Simulation summary

At the r2SCAN+rVV10 level, V2SiSe5 [P1, no. 1] shows a net magnetization of 0.3 μ_B/atom.

According to r2SCAN, Y5In3 [P6_3/mcm, no. 193] has a net magnetization of 0.0 μ_B/atom.

At the r2SCAN+rVV10 level, chalcopyrite magnesium germanium diphosphide shows a net magnetization of 0.0 μ_B/atom.

At the r2SCAN level, boron trisulfide [Cc, no. 9] shows a net magnetization of 0.0 μ_B/atom.

According to r2SCAN, Hf2MnCo [P4/mmm] has a net magnetization of 0.1 μ_B/atom.

According to r2SCAN, NaLaV2O5F [Pmma, no. 51] has a net magnetization of 0.0 μ_B/atom.

According to r2SCAN, Mn2Pd [Immm, no. 71] has a net magnetization of 0.0 μ_B/atom.

At the r2SCAN+rVV10 level, LaNiPdCu [Pmma, no. 51] shows a net magnetization of 0.0 μ_B/atom.